DFT results

[DFT (r2SCAN)] Hf₂MoPd [P4/mmm]: D_calc = 12.86 g/cm3, average nearest-neighbor distance = 2.847 Å, unit-cell parameter a = 3.326 Å, cell parameter along the c axis = 6.530 Å, average nearest-neighbor distance at the 14-coordinate Pd site = 3.072 Å
[hybrid DFT (HSE06)] Hg₂Be₄S₃Se₃ [P3m1]: D_calc = 5.550 g/cm3, average nearest-neighbor distance = 2.195 Å, unit-cell parameter a = 3.754 Å, cell parameter along the c axis = 18.89 Å, average nearest-neighbor distance at the 4-coordinate Be site = 2.233 Å
[rVV10] BiSeCl [P21/m]: D_calc = 5.902 g/cm3, average nearest-neighbor distance = 2.906 Å, unit-cell parameter a = 5.982 Å, unit-cell parameter b = 4.171 Å, cell parameter along the c axis = 7.292 Å, conventional unit cell angle β = 90.50 degrees
[hybrid DFT (HSE06)] LiAgB₂Se₄ [I4̄]: D_calc = 5.106 g/cm3, average nearest-neighbor distance = 2.207 Å, unit-cell parameter a = 5.711 Å, cell parameter along the c axis = 9.018 Å, average nearest-neighbor distance at the 2-coordinate Se site = 2.076 Å
[DFT (r2SCAN)] Cr₄N [Cmmm]: D_calc = 7.151 g/cm3, average nearest-neighbor distance = 1.922 Å, unit-cell parameter a = 5.532 Å, unit-cell parameter b = 6.840 Å, cell parameter along the c axis = 2.725 Å, average distance from the Cr site to the atoms in its nearest-neighbour shell = 1.926 Å
[hybrid DFT (HSE06)] SrCoS₂O₈ [C2/m]: D_calc = 3.520 g/cm3, average nearest-neighbor distance = 1.606 Å, unit-cell parameter a = 8.189 Å, unit-cell parameter b = 5.221 Å, cell parameter along the c axis = 7.490 Å, conventional unit cell angle β = 93.91 degrees
[DFT (r2SCAN)] vanadium pentasulfide [C2/c]: D_calc = 3.384 g/cm3, average nearest-neighbor distance = 2.142 Å, unit-cell parameter a = 15.18 Å, unit-cell parameter b = 5.873 Å, cell parameter along the c axis = 5.916 Å, conventional unit cell angle β = 102.6 degrees; vs lab value: V2S5 (phase not stated): density = 3 g/cm³ (288 to 298 K)
[r²SCAN+rVV10] GeBi₂STe₃ [R3m]: D_calc = 7.033 g/cm3, average nearest-neighbor distance = 2.952 Å, unit-cell parameter a = 4.223 Å, cell parameter along the c axis = 41.53 Å, average nearest-neighbor distance at the 6-coordinate Bi site = 3.015 Å